## amorphous GaZnO_x (Ga/Zn = 1/5), O atom (bonded to 1 Ga and 2 Zn; 2.85 Å from the defect) at interstitial H (charge +1; as a hydroxyl; nearest metals Zn at 2.4 Å, Zn at 2.5 Å, Zn at 2.5 Å, Zn at 2.6 Å and Zn at 2.6 Å)
HSE06 on r2SCAN geometries results
remark: such values missed their lab check; a learned potential made the glass
¹⁷O quadrupolar coupling constant C_Q: 4.75 MHz

## Si0.5Ge0.5(100)-(2×1), with one Cl on each dimer atom, etch step (*Si)SiCl3 → *SiCl + SiCl2(g) (SiCl2 leaving; once the site has reacted with 2 Cl2), periodic surface cell, 1.22 nm² in area
r2SCAN+rVV10 results
remark: this method missed its lab check on desorption; a better way to the gas may need less; includes the strain of a crowded layer; one random arrangement of the alloy
ΔE_des of the gaseous product: 0.33 eV

## Cl_O in amorphous In-Ga-Zn-O (In:Ga:Zn = 1:4:1), 3-fold O site, pre-defect bonds to Ga of 1.90/1.90/1.92 Å
HSE06 (relaxed in HSE06) results
remark: a learned potential made the glass; not checked against measurements; one site in one model; may include the glass's own relaxation; includes a lasting rearrangement of the glass
Ec − ε(1+/1-): -0.20 eV

## bare Ru(0001), tetrakis(dimethylamido)hafnium adsorbed on a full inhibitor layer of N,N-dimethylaniline (bound by PhNMe2 → C8H10N* + ½ H2; 1.9 per nm²), less one molecule per cell,, 1.57 nm² cell
transition-state theory on rev-vdW-DF2//r2SCAN+rVV10 results
remark: not checked against measurements; with estimated vibrations
Arrhenius activation energy of molecular desorption at 250 °C: 1.94 eV
log10 of the first-order rate constant for molecular desorption in s⁻¹ at 150 °C: 0.5
log10 of the first-order rate constant for molecular desorption in s⁻¹ at 250 °C: 4.9
log10 of the first-order rate constant for molecular desorption in s⁻¹ at 350 °C: 7.9

## Si(111), with one H on each top Si atom, O atom (in C5H9O2; bonded to H and C; donating an H bond to O) of reacted acetylacetone (enol) (turned into C5H9O2 (with H from the slab, on Si)), coverage 0.87 per nm²
r2SCAN ΔSCF on r2SCAN+rVV10 geometries results
remark: not checked against measurements; other products may be lower
core-level O 1s binding-energy shift (relative to O bonded to H and C in gaseous Hacac): -1.31 eV
initial-state part of the O 1s shift (relative to O bonded to H and C in gaseous Hacac): -0.22 eV
final-state (screening) part of the O 1s shift (relative to O bonded to H and C in gaseous Hacac): -1.09 eV

## LaAlO3 with the perovskite structure, epitaxial (001) film at +2% misfit strain, orthorhombic Imma
r2SCAN+rVV10 results
remark: not checked against measurements
Al effective coordination number: 6
maximum aluminum offset with respect to its site in the ideal structure: 0.00 Å
maximum oxygen offset with respect to its site in the ideal structure: 0.23 Å

## the gas-phase reaction Al(CH3CH(CH3)O)Cl2 → Al(CH3CHO)Cl2 + CH3
ωB97M(2)//PBE0-D3(BJ) results
remark: not checked against measurements
reaction enthalpy at 298 K: 372.7 kJ mol⁻¹

## short-circuited Pt(001)/PbTiO3(001)/Pt(001) capacitor with a tetragonal P4mm film, 17 cation planes thick, ending in PbO, fcc Pt strained to fit the film, abrupt single-domain model, with Sr in place of all the outermost cations at its top interface
RPBE on r2SCAN+rVV10 geometries results
remark: not checked against measurements
energy per unit area for upward polarization relative to downward: 1.00 J m⁻²

## TiCp(OMe)3 adsorbed on α-cristobalite SiO2(101) with 4.9 single silanols per nm², adsorbed as the whole molecule, 0.61 per square nanometre
r2SCAN+rVV10 results
shortest O-H···O hydrogen bond length, from surface H to acceptor O: 1.72 Å
largest change in Ti-O bond length on adsorption: 0.077 Å
largest change in C-O bond length on adsorption: 0.039 Å
largest change in Ti-C bond length on adsorption: -0.039 Å

## tetragonal rutile O2Sn, complex formed by F replacing O and In replacing Sn (FO–InSn), charge 0, atom: F with 2 Sn at 2.15 to 2.16 Å, 1 In at 2.29 Å and 1 O at 2.67 Å, part of the defect
DFT (r2SCAN) results
net Bader charge on F in the ground state: -0.79 e

## polar o-ZrO2 with 6.25% of the cations replaced by Ce, uniform cation-plane-crossing switching path through Pbcm (oxygen crosses), (111) film, ε_biax = -3%, one quasirandom Zr30Ce2O64 cell
r2SCAN+rVV10 results
remark: this method missed its lab check; real films switch at far lower fields
intrinsic Ec from the steepest slope of the path (forward): 12.0 MV/cm
Ec,int from the path's maximum slope, backward direction: 11.1 MV/cm

## the gas-phase dissociative ionization e⁻ + AsH2(NEtMe) → AsH2⁺ + NEtMe + 2 e⁻
CCSD(T)//ωB97X-D3(BJ) results
remark: not checked against measurements
Eth (thermochemical, 0 K): 11.61 eV

## Hf2Si2O5N2 (amorphous), reaction Hf-O + H2O → Hf-OH + H-O of one molecule with one Hf-O bond, one representative 2.36 Å bond, attacked Hf coordinated by 6 O and 1 N, leaving O by 3 Hf at 91° and 124° to that bond
transition-state theory on r2SCAN+rVV10 results
remark: not checked against measurements; a learned potential made the glass; other bonds change too; may be several orders of magnitude too high; the search is unsure in glasses with a metal; no tunnelling or back reaction
log10 of the rate constant in s⁻¹ from the pre-reaction complex at 25 °C: -6.7
log10 of the reaction rate per bond in s⁻¹ at 25 °C, in equilibrium with the gas at 1 bar: -10.7

## CoSi2(111) (bare, Si-Co-Si termination), surface Si atom (bonded to 3 Co and 3 Si, and to C of the adsorbate; level with the adsorbate-free surface's top heavy atom; one of 2 alike) beside reacted AlEt3 (split into C2H5Al (on Co and Si) and 2 × C2H5 (on Si)), surface concentration Γ = 0.91 nm⁻²
r2SCAN+rVV10 results
remark: other products may be lower
distance from Si to its nearest bonded Co neighbour: 2.33 Å
maximum bond distance r_max(Si–Co): 2.36 Å
min. Si-Si bond distance: 2.55 Å
largest bond length d(Si–Si): 2.58 Å
interatomic distance of the Si-C bond (substrate to adsorbate): 1.92 Å

## amorphous 2:1:1 indium-gallium-zinc oxide, O atom (bonded to 3 In; to 4 In without the defect; 3.02 Å from the defect) at an O vacancy holding two H (charge +2; as one H on metal and a hydroxyl; the missing O was bonded to 1 In, 1 Ga and 1 Zn; nearest metals Ga at 1.8 Å, Zn at 2.1 Å, In at 2.1 Å, Ga at 3.0 Å and Zn at 3.6 Å)
LAK on r2SCAN geometries results
remark: such values missed their lab check; a learned potential made the glass; includes a lasting rearrangement of the glass
¹⁷O quadrupolar coupling constant C_Q: 3.77 MHz

## Ir [Fm-3m], Zn on Ir's site
PBEsol + defect scattering theory results
Δρ0/c in the dilute limit: 3.90 μΩ cm per at.%

## aqueous GeF3-SiH3 + HF reaction (Ge–Si cleavage, SiGe cluster model), 3 additional explicit waters, etchant concentration 1 mol/L, associative mechanism, alternative to the lowest-energy path located
LC-ωPBE-D3(BJ)/SMD//B3LYP-D4 results
remark: this method missed its lab check; ωB97M-V's barriers for Ge and SiGe are far above those from measured etch rates
Gibbs free energy of activation ΔG‡ at 25 °C for the greatest climb from the reactants or any previously reached minimum: 185.3 kJ mol⁻¹

## the aqueous equilibrium [TiO(H2O)5]²⁺ + NO3⁻ + H⁺ ⇌ [Ti(NO3)(OH)(H2O)4]²⁺ + H2O, ligand, in any protonation state: nitrate
ωB97M-V/C-PCM//B3LYP-D4 with no outer waters and a literature proton hydration energy results
remark: not checked against measurements, and ωB97M-V/SMD's mean absolute error on binding constants is 8.1 log units
common logarithm of the reaction equilibrium constant at 25 °C: -7.9

## anatase O2Ti, In replacing Ti (InTi)
DFT (r2SCAN) results
remark: this charge state isn't settled
Bader charge of the In atom in charge state +3: 2.01 e
Bader charge of the In atom in charge state +2: 2.02 e
Bader charge of the In atom in charge state 0: 2.06 e
Bader charge of the In atom in charge state -1: 2.06 e

## EI fragmentation Zn(SH)2 + e⁻ → [SH]⁺ + Zn(SH) + 2e⁻ (gas phase)
CCSD(T)//ωB97X-D3(BJ) results
remark: not checked against measurements
Eth (thermochemical, 0 K): 14.00 eV

## reaction Ru(tmm)(CO)3(g) + 3 [AlH(CH3)2]2(g) → RuAl6(s) + CH3C(CH2)CH3(g) + 3 CO(g) + 2 H2(g) + 12 CH3(g), tmm: trimethylenemethane
RPBE//rev-vdW-DF2 results
remark: this method missed its lab check, putting depositions too far uphill
ΔE_rxn (electronic): 20.46 eV
ΔG_rxn (200 °C, each gas at 1 bar): 10.06 eV
ΔG_rxn (300 °C, each gas at 1 bar): 8.14 eV
ΔG_rxn (400 °C, each gas at 1 bar): 6.25 eV

## NTi [Fm-3m, cubic], F at a vacancy trap on the N sublattice, F with 6 Ti and 12 N neighbors, including N vacancy formation, chemical potentials from gaseous F2 for F and the pure element for N
PBEsol on rescaled r2SCAN geometries results
remark: not checked against measurements
solution energy without ZPE correction: -0.13 eV
ZPE-corrected solution energy (ZPE from r2SCAN): -0.11 eV

## amorphous 5:1:6 indium-gallium-zinc oxide, Zn atom (bonded to 5 O; to 4 O without the defect; 3.39 Å from the defect) at interstitial H (charge +1; as a hydroxyl; nearest metals Zn at 2.5 Å, In at 2.6 Å, In at 2.7 Å, In at 3.1 Å and Ga at 3.2 Å)
HSE06 on r2SCAN geometries results
remark: such values missed their lab check; a learned potential made the glass
⁶⁷Zn NQCC (C_Q): 13.7 MHz

## gaseous NbBr5, name: niobium pentabromide
ωB97M-V//ωB97X-D3(BJ) results
E(cation//rearranged cation) − E(cation//neutral): -1.02 eV
negative-ion energy change on relaxing from the neutral's geometry: -0.29 eV

## baddeleyite-type HfO2, Sc replacing Hf (ScHf), spin-polarized, total moment 2 μB at charge state +1 and 1 μB at charge state 0
DD-r2SCAN results
remark: the same atoms are lower as another defect; the host itself traps this carrier about as well
ε(1+/0) − Ev: 0.76 eV
Ec − ε(1+/0): 5.82 eV

## free pair of neutral iron and tin atoms, lowest state found, repulsive part of V(R), classical collision of moving Sn with stationary Fe, lab-frame projectile energy
scalar-relativistic r2SCAN results
remark: not checked against measurements
nuclear stopping cross-section Sn(E) at E = 313 eV: 602 eV Å²
nuclear stopping cross-section Sn(E) at E = 938 eV: 1120 eV Å²
nuclear stopping cross-section Sn(E) at E = 3126 eV: 1980 eV Å²
nuclear stopping cross-section Sn(E) at E = 9377 eV: 3180 eV Å²

## AlNi [Pm-3m, cubic], surface step running in the [010] direction on the (100) facet with aluminum termination, single-height step on vicinal (401) with 11.4 Å wide terraces, no reconstruction, PBEsol lowest-energy edge at midpoint chemical potentials, minimum coordination number 8 at Al, Al-deficient by 0.5 atoms per repeat unit with respect to the bulk and terraces
LDA on rescaled PBEsol geometries results
remark: such dipoles came out smaller than the few measured ones
step dipole per period along the edge (positive values lower the work function): -0.145 D

## OH-bearing a-InGaZnO4 + 3.4 HF(ads)/nm² in a rearranged geometry, periodic surface cell, 1.16 nm² in area
r2SCAN+rVV10 results
remark: a rebuilt layer, which a real surface needn't reach; one patch of a glass that a learned potential made
average Bader charge, before surface modification, on surface O atoms that receive 1 added H: -1.28 e
post-modification mean Bader charge of surface O bound to 1 added H: -1.30 e
mean length of the intact back bonds to Ga, In, Zn before the modification (surface O bonded to 1 H of the added atoms): 1.988 Å
mean length of the intact back bonds to Ga, In, Zn after the modification (surface O bonded to 1 H of the added atoms): 2.063 Å

## aqueous-phase scission of the gallium–arsenic bond in GaCl2(H2O)-AsH2 (a molecular model for GaAs) by the OH⁻ ion, hydrolysis in 1 M etchant with 3 extra explicit solvent waters
ωB97M-V/C-PCM//B3LYP-D4 results
remark: this method missed its lab check; the metal has fewer neighbors than in many solids, so may react far more easily than its film; the metal may hold too few waters; ωB97M-V's barriers on metals are below measured ones
Gibbs free energy of activation ΔG‡ at 25 °C for the greatest climb from the reactants or any previously reached minimum: 98.2 kJ mol⁻¹
log₁₀(k_TST/s⁻¹) per bond (25 °C, [etchant] = 1 M): -4.4

## hydroxylated bixbyite-type In2O3(111) (3.4 bridging OH nm⁻²), band of the O-H stretch of weakly hydrogen-bonded OH bonded to three In (the lower in wavenumber of 2 such; one mode per cell) at the reacting site after the step O-H* + HfCl4 → O-HfCl3* + HCl, computational cell 1.8 nm² in area
rev-vdW-DF2 results
remark: the product may have lower forms
⟨d⟩ of the stretching bonds: 0.988 Å

## reaction RuCp2* → Ru(cyclo[CCHCHCHCH])(Cp)* + H* on Ru/Si-terminated CsCl-type RuSi(110)
harmonic transition-state theory on optB88-vdW//rev-vdW-DF2 results
remark: the same calculation in rev-vdW-DF2 missed its lab check on barriers; the barrier may be too low, as DFT didn't follow the whole path
log10 of the forward rate constant in s⁻¹ at 200 °C: 9.1
log10 of the forward rate constant in s⁻¹ at 300 °C: 9.6
log10 of the forward rate constant in s⁻¹ at 400 °C: 10.0
log10 kb (s⁻¹ per site, unit coverages) at 300 °C: 1.2
log10 of the reactive sticking coefficient at 300 °C: -1.1

## Ni in place of one Si atom 0.4 Å below the Sc-terminated ScSi(010) surface, axes c < a < b
BEEF-vdW on rescaled rev-vdW-DF2 geometries results
remark: the same calculation in rev-vdW-DF2 missed its lab check on pure metals
substitutional formation energy referenced to ferromagnetic solid Ni and to solid Si: 0.65 eV